First-principles data

Q: What does DFT (PBEsol) give for a thin film exposing the (100) face of CaAu2In2 (about 9 Å thick (on the ordered crystal's own axes), with Si for the outermost In)?
A: The density of states within about 0.2 eV of the Fermi energy is 0.537 states/eV per atom.

Task: estimate the BEEF-vdW result for α-VIr [Cmmm].
Answer: density of states within about 0.4 eV of the Fermi energy 0.804 states/eV per atom

Task: estimate the PET-OMAD-S (machine-learned potential) result for a neutral S vacancy (next to 1 Al, 1 Cu and 2 Ti) in CuAlTiS4 [Imma] (28-atom cell, from the pure elements).
Answer: formation energy E_f 2.59 eV

Task: estimate the HSE06 hybrid DFT result for KZrO3 [C2/m, monoclinic].
Answer: G_Hill 45.35 GPa, VRH Young's modulus 119.3 GPa, Poisson's ratio (Voigt–Reuss–Hill average) 0.316, speed of sound (longitudinal, polycrystalline) 6.409 km s⁻¹, speed of sound (shear waves, polycrystal) 3.327 km s⁻¹ and elastic Debye temperature θD 455.1 K

Q: What does MS-PBEl give for a (010) slab of ordered Ga0.5Al1.5NP [Cm, monoclinic] (3.5 Å film)?
A: The IP is 5.67 eV.

Task: estimate the r2SCAN meta-GGA result for YPtSn [P31m, trigonal].
Answer: density of states within about 0.4 eV of the Fermi energy 0.326 states/eV per atom

Task: estimate the DFT (PBEsol) result for the point defect Al_{Hf}^{0} in Hf2AlN MAX phase (32-atom cell).
Answer: density of states within about 0.4 eV of the Fermi energy 0.332 states/eV per atom

Task: estimate the PET-MAD-S 1.6+D3(BJ) (machine-learned potential) result for RbK2H2F [I4/mmm] (remark: without LO-TO splitting).
Answer: top zone-centre optical mode 778 cm^-1

Task: estimate the r2SCAN meta-GGA result for a (100) slab of Ti5Au2Al [I4/mmm, tetragonal] (10.0 Å film).
Answer: average distance from each atom to its closest neighbor 2.769 angstrom, film thickness measured between the outermost atomic centers 8.014 angstrom and closest atom–atom distance 2.695 angstrom

Q: What does r2SCAN meta-GGA give for the (100) surface of Rh2Si [Pnma] (8.0 Å film)?
A: The average distance from each atom to its closest neighbor is 2.419 angstrom, the film thickness measured between the outermost atomic centers is 7.475 angstrom and the closest atom–atom distance is 2.396 angstrom.

Q: What does r²SCAN+rVV10 give for a neutral Se vacancy (site 4 of 4) in Mo3VSe8 [P-6m2] (36-atom cell)?
A: The net magnetic moment of the simulation cell (spin only) is 2.967 Bohr magnetons and the maximum local spin moment is 1.084 Bohr magnetons.

Task: estimate the r2SCAN meta-GGA result for Sc3RhGaAl2Sn2 [Amm2].
Answer: V/N 19.4 A^3/atom